Task: estimate the r²SCAN+rVV10 result for Y2Bi (space group P4/nmm).
Answer: ε′(633 nm) 6.1 and ε2 at 633 nm 11

Q: What does r2SCAN meta-GGA give for Mg3Ag4Ge (space group I4/mmm)?
A: The ε′(633 nm) is -11 and the ε2 at 633 nm is 22.

Q: What does r2SCAN meta-GGA give for Y4Mg3Ni (space group P4/mmm)?
A: The ε′(633 nm) is -2.9 and the ε2 at 633 nm is 13.

Task: estimate the r2SCAN meta-GGA result for Mg2Rh5B2Sb (space group P4/mbm).
Answer: ε′(633 nm) 4.7 and ε2 at 633 nm 19

Task: estimate the r2SCAN meta-GGA result for CaNiAgGe2 (space group I-4m2).
Answer: ε′(633 nm) 0.37 and ε2 at 633 nm 8.7

Task: estimate the r2SCAN meta-GGA result for Sc2Co3Ir (space group R-3m).
Answer: ε′(633 nm) -2.2 and ε2 at 633 nm 25

Q: What does r2SCAN meta-GGA give for LuNiB4 (space group Pbam)?
A: The ε′(633 nm) is 3.1 and the ε2 at 633 nm is 12.

Q: What does r2SCAN meta-GGA give for Cu4Te2SeS (space group I-42m)?
A: The ε′(633 nm) is -6.2 and the ε2 at 633 nm is 1.7.